When orthorhombic SrZnBi2 (space group Pnma) is calculated with r2SCAN+rVV10, the interband ε2 (0.5 eV) is 62, the interband ε2 (0.75 eV) is 46, the interband ε2 (1 eV) is 43, the interband ε2 (1.25 eV) is 17, the interband ε2 (1.5 eV) is 9.9 and the interband ε2 (2 eV) is 12.